Simulation summary

* Cl diffusion along the Σ19 (331)[1-10] symmetric tilt grain boundary in fcc Cu: RPBE (remark: the same calculation in r2SCAN missed its lab check) migration barrier of the pair of substitutional Cl and a vacancy on Cu sites (along [1-10]) 0.70 eV, migration barrier of the pair of substitutional Cl and a vacancy on Cu sites (along [11-6]) 0.84 eV, migration barrier of the Cl interstitial or interstitialcy (along [1-10]) 0.25 eV, migration barrier of the Cl interstitial or interstitialcy (along [11-6]) 0.82 eV